We ran PBE on Mn<sub>4</sub>GaAlB<sub>4</sub> (#12) and found that its N(E) within ~0.2 eV of E<sub>F</sub> is 0.543 states/eV per atom, its spin polarisation of the electronic states near the Fermi level is 35.76 % and its highest spin moment of any atom is 0.446 μ_B. When cubic niobium nitride is calculated with r2SCAN, the N(E) within ~0.2 eV of E<sub>F</sub> is 0.476 states/eV per atom and the mean carrier speed at the Fermi energy is 8.586 10⁵ m/s. When Ag<sub>2</sub>Cl<sub>3</sub> (#167) is calculated with PBE, the N(E) within ~0.2 eV of E<sub>F</sub> is 1.117 states/eV per atom. When TiW<sub>2</sub>NbC<sub>4</sub> (#25) (10 GPa) is calculated with PBEsol, the N(E) within ~0.2 eV of E<sub>F</sub> is 0.664 states/eV per atom. When TaNb<sub>2</sub>CN<sub>2</sub> (#71) (uniaxially strained by +1.5% along [010]) is calculated with PBEsol, the N(E) within ~0.2 eV of E<sub>F</sub> is 0.436 states/eV per atom, the strain energy is 5.051 meV per atom and the uniaxial stress σ (positive in tension) is 9.835 GPa. When PtAl<sub>2</sub> (platinum dialuminide) (#139) ((001) in-plane biaxial strain of -3%) is calculated with LDA, the N(E) within ~0.2 eV of E<sub>F</sub> is 0.224 states/eV per atom and the mean carrier speed at the Fermi energy is 9.774 10⁵ m/s. We ran LDA on TiPS<sub>3</sub> (#148) ((0001) in-plane biaxial strain of +2%) and found that its N(E) within ~0.2 eV of E<sub>F</sub> is 0.542 states/eV per atom, its spin polarisation of the electronic states near the Fermi level is 7.77 % and its highest spin moment of any atom is 0.347 μ_B. When Ta2Nb4C3 (Cm) is calculated with r2SCAN, the N(E) within ~0.2 eV of E<sub>F</sub> is 0.239 states/eV per atom and the total energy with respect to the C2/m configuration with 50% unlike-atom pairs is -0.655 meV per atom. We ran PBEsol on NaW<sub>2</sub>O<sub>6</sub> (#225) and found that its N(E) within ~0.2 eV of E<sub>F</sub> is 0.145 states/eV per atom. When CrWB<sub>2</sub> (#38) is calculated with PBE, the N(E) within ~0.2 eV of E<sub>F</sub> is 0.548 states/eV per atom and the mean carrier speed at the Fermi energy is 4.314 10⁵ m/s. We ran LAK on PtCuAl<sub>4</sub> (#65) (12 GPa) and found that its N(E) within ~0.2 eV of E<sub>F</sub> is 0.300 states/eV per atom. When NiPd (R-3m) is calculated with LDA, the N(E) within ~0.2 eV of E<sub>F</sub> is 1.701 states/eV per atom, the mean carrier speed at the Fermi energy is 2.541 10⁵ m/s, the spin polarisation of the electronic states near the Fermi level is -61.76 % and the highest spin moment of any atom is 0.762 μ_B. When Ti<sub>3</sub>AlB (#221) is calculated with PBEsol, the N(E) within ~0.2 eV of E<sub>F</sub> is 0.612 states/eV per atom. When 1T-TiSe2 (P-3m1) (-2.4% biaxial strain in the (0001) plane) is calculated with LDA, the N(E) within ~0.2 eV of E<sub>F</sub> is 0.345 states/eV per atom, the mean carrier speed at the Fermi energy is 4.673 10⁵ m/s, the strain energy is 10.80 meV per atom and the mean in-plane normal stress in the tension-positive convention is -3.733 GPa. When a sheet of CoPd5Br2 (on the lattice of CoPd5I2) is calculated with r2SCAN, the N(E) within ~0.2 eV of E<sub>F</sub> is 0.849 states/eV per atom, the spin polarisation of the electronic states near the Fermi level is -43.23 % and the highest spin moment of any atom is 2.449 μ_B. When NbSnSe<sub>2</sub>Te<sub>2</sub> (#10) (-4.5% biaxial (001) strain at constant perpendicular cell length) is calculated with rev-vdW-DF2, the N(E) within ~0.2 eV of E<sub>F</sub> is 0.430 states/eV per atom, the strain energy is 33.78 meV per atom and the mean in-plane normal stress in the tension-positive convention is -4.913 GPa.